Simulation summary

Within PBE, BiSbTe3 [No. 71] is found to have a formation energy of 0.0 eV/atom.
B2Al2N3P [No. 25] was studied in PET-OMAD-S (machine-learned potential), where its formation energy equals -0.7 eV/atom.
Within PBE, Li2HgI4 [No. 111] is found to have a formation energy of -1.0 eV/atom.
Within PBE, Ta2CAl [R-3m] (remark: doubtful: it includes the strain energy of another functional's geometry) is found to have a formation energy of -0.4 eV/atom.
Measurements on PbSiO3 (alamosite, P2/c) find a formation enthalpy of -273.83 kcal/mol. PbSiO3 [No. 221] was studied in PBEsol, where its formation energy equals -1.9 eV/atom.
Within LDA, Hg2ZnSSe2 [No. 8] is found to have a formation energy of -0.4 eV/atom.
MnGeO3 [R3c] was studied in PBE, where its formation energy equals -1.5 eV/atom.
CrNi2B3 [Amm2] was studied in PBE (remark: doubtful: it includes the strain energy of another functional's geometry), where its formation energy equals -0.3 eV/atom.
Si5C4Ge [No. 160] was studied in LDA, where its formation energy equals 0.4 eV/atom.
AlIn3P4 [No. 215] was studied in r2SCAN, where its formation energy equals -0.5 eV/atom.
PtNiGeSi [No. 6] was studied in PBEsol, where its formation energy equals -0.6 eV/atom.
Within LDA, Cs2Ge2Cl3Br3 [No. 115] (remark: doubtful: it includes the strain energy of another functional's geometry) is found to have a formation energy of -1.5 eV/atom.
Within PET-OMat-S (machine-learned potential), Cd5Hg3Te8 [No. 6] (Pm ordering, 46% unlike pairs) is found to have a formation energy of -0.3 eV/atom.
Within MACE-MPA-0 (machine-learned potential), RuAl3 [No. 187] is found to have a formation energy of -0.2 eV/atom.
Within PET-OMAD-S (machine-learned potential), InGaAsBi [No. 25] is found to have a formation energy of 0.0 eV/atom.
PdNiSi [No. 216] was studied in MACE-MPA-0 (machine-learned potential), where its formation energy equals -0.1 eV/atom.